Simulation summary

Calculations on RbAl3C5 in Amm2 with DFT-PBE yield a calculated energy gap of 0.0 eV.
Calculations on monoclinic PtBrCl in Cc with DFT (LDA) yield a calculated energy gap of 0.6 eV.
Calculations on Nb2Mo2Se5Te3 in P3m1 with optB88-vdW yield a calculated energy gap of 0.0 eV.
Calculations on PbB2GeO6 in R-3 (+3% biaxial strain in the (0001) plane) with HSE06@PBE yield a calculated energy gap of 4.8 eV.
With HSE06@PBE, we obtain for hexagonal GaN in P6_3/mmc (NiAs-type input structure) a calculated energy gap of 2.2 eV. As measured, GaN (P63mc) has a band gap of 3.39 eV (bulk).
With PBE0@PBE, we obtain for BiPO4 in Cmcm a calculated energy gap of 5.9 eV. In experiments on BiPO4 (phase not stated), the band gap is 3.85 eV.
Calculations on CoAl in P63/mmc (no spin) with DFT-PBE yield a calculated energy gap of 0.0 eV. As measured, CoAl (Pm-3m) has a band gap of 0 eV (metallic, no gap).
Calculations on tetragonal RuFe2Ni in P4/mmm (+3% uniaxial deformation along [001], cell otherwise fixed) with RPBE yield a calculated energy gap of 0.0 eV.
With DFT-PBEsol, we obtain for tetragonal TeO2 in P4_32_12 ((001) biaxial strain, ε = -0.8%) a calculated energy gap of 2.8 eV. Experiment gives unstrained TeO2 (α, P41212) an optical gap of 3.75 eV.
With GW (G0W0 from PBE), we obtain for rhombohedral AlBN2 in R3m (10 GPa) a calculated energy gap of 4.6 eV.
Calculations on tetragonal Pb2OS in P-4m2 with hybrid DFT (HSE06) yield a calculated energy gap of 0.9 eV.
With GFN1-xTB (tight binding), we obtain for TaNb3Se6 in Pm a calculated energy gap of 0.0 eV.